La2V3Si4 in P21/c | r2SCAN meta-GGA | La 5d electron count per atom (filled states) 2.5 | centre of gravity of the occupied La 5d states with respect to the Fermi energy -2.73 eV | La 4f electron count per atom (filled states) 0.2 | centre of gravity of the occupied La 4f states with respect to the Fermi energy -1.69 eV | V 3d electron count per atom (filled states) 3.9 | centre of gravity of the occupied V 3d states with respect to the Fermi energy -1.51 eV
NpTi2O6 in C2/m | r2SCAN meta-GGA | magnitude of ms(Np) with SOC 2.47 μB
Li₃Mg₅GeSb₃ in No. 160 | r2SCAN meta-GGA | electron effective mass m* 0.30 m0
HfTa₂Nb₃ in No. 123 | r2SCAN meta-GGA | ΔHf 0.05 eV per atom